{"compound": "a-SiO₂ surface with an areal OH density of 4.1 × 10¹⁴ cm⁻²", "system": "reaction O-H* + O-SnI3* → (O)2SnI2* + HI (later ligand exchange; following O-H* + SnI4 → O-SnI3* + HI; the grafted Sn is bonded to one O of the surface), A_cell = 1.45 nm²", "method": "transition-state theory on r2SCAN+rVV10", "remark": "this method missed its lab check on barriers; one patch of a glass that a learned potential made", "barrier-crossing rate constant at 100 °C expressed as log10(k/s⁻¹)": -4.7, "barrier-crossing rate constant at 200 °C expressed as log10(k/s⁻¹)": -1.0, "barrier-crossing rate constant at 300 °C expressed as log10(k/s⁻¹)": 1.4, "barrier-crossing rate constant at 400 °C expressed as log10(k/s⁻¹)": 3.1}